AlLuSi (Cmcm, #63), (101) surface orientation, [10-1] transport direction, no grain boundaries, purely diffuse surface scattering by r²SCAN + a Boltzmann size-effect model (remark: not checked against measurements; its bulk resistivity comes from a calculation that missed its lab check) => ρ(295 K) of a square wire, w = h = 5 nm 32.9 micro-ohm cm, ρ(295 K) of a square wire, w = h = 10 nm 23.6 micro-ohm cm, ρ(295 K) of a square wire, w = h = 20 nm 18.3 micro-ohm cm
Au3Hf (Pmmn, #59), (101) top surface, current along [010], single crystal, fully diffuse surfaces, setting with a < b by r²SCAN + a Boltzmann size-effect model (remark: not checked against measurements; its bulk resistivity comes from a calculation that missed its lab check) => ρ(295 K) of a square wire, w = h = 5 nm 30.2 micro-ohm cm, ρ(295 K) of a square wire, w = h = 10 nm 22.3 micro-ohm cm, ρ(295 K) of a square wire, w = h = 20 nm 18.3 micro-ohm cm